- SnHF3 (P21/c): r2SCAN+rVV10 electrons per atom (filled shells, Sn 5s) 1.7, band centre from the valence band top (filled shells, Sn 5s) -3.19 eV, electrons per atom (filled shells, Sn 5p) 0.8, band centre from the valence band top (filled shells, Sn 5p) -3.47 eV, electrons per atom (filled shells, H 1s) 0.3, band centre from the valence band top (filled shells, H 1s) -7.84 eV
- Ni-Cu compound NiCu5 (Cm): DFT-r2SCAN electrons per atom (filled shells, Ni 3d) 9.0, band centre from the Fermi level (filled shells, Ni 3d) -1.43 eV, electrons per atom (filled shells, Cu 3d) 9.8, band centre from the Fermi level (filled shells, Cu 3d) -3.00 eV
- cesium rubidium osmium oxide (Cs2RbOsO4) (C2): DFT-r2SCAN electrons per atom (filled shells, Cs 5p) 5.9, band centre from the valence band top (filled shells, Cs 5p) -9.17 eV, electrons per atom (filled shells, Rb 4p) 6.0, band centre from the valence band top (filled shells, Rb 4p) -11.69 eV, electrons per atom (filled shells, Os 5d) 5.4, band centre from the valence band top (filled shells, Os 5d) -4.82 eV
- C18H18O5 (C2): r2SCAN+rVV10 electrons per atom (filled shells, C 2p) 2.7, band centre from the valence band top (filled shells, C 2p) -5.11 eV, electrons per atom (filled shells, H 1s) 0.7, band centre from the valence band top (filled shells, H 1s) -5.69 eV, electrons per atom (filled shells, O 2p) 4.5, band centre from the valence band top (filled shells, O 2p) -3.92 eV
- Fe-Rh-Au compound Fe2RhAu (I4/mmm): DFT-r2SCAN electrons per atom (filled shells, Fe 3d) 6.6, band centre from the Fermi level (filled shells, Fe 3d) -3.17 eV, electrons per atom (filled shells, Rh 4d) 8.5, band centre from the Fermi level (filled shells, Rh 4d) -2.60 eV, electrons per atom (filled shells, Au 5d) 9.6, band centre from the Fermi level (filled shells, Au 5d) -5.44 eV
- magnesium nickel silicide (Mg2Ni4Si3) (Cmce): DFT-r2SCAN electrons per atom (filled shells, Ni 3d) 9.0, band centre from the Fermi level (filled shells, Ni 3d) -2.46 eV, electrons per atom (filled shells, Si 3p) 3.3, band centre from the Fermi level (filled shells, Si 3p) -4.45 eV
- Ti-W compound TiW7 (Im-3m): DFT-r2SCAN electrons per atom (filled shells, Ti 3d) 2.9, band centre from the Fermi level (filled shells, Ti 3d) -1.73 eV, electrons per atom (filled shells, W 5d) 5.0, band centre from the Fermi level (filled shells, W 5d) -2.71 eV
- Pb2TmSbO6 (C2/c): DFT-r2SCAN electrons per atom (filled shells, Sb 5s) 0.7, band centre from the valence band top (filled shells, Sb 5s) -7.94 eV, electrons per atom (filled shells, Sb 5p) 1.1, band centre from the valence band top (filled shells, Sb 5p) -4.66 eV, electrons per atom (filled shells, O 2p) 5.0, band centre from the valence band top (filled shells, O 2p) -2.30 eV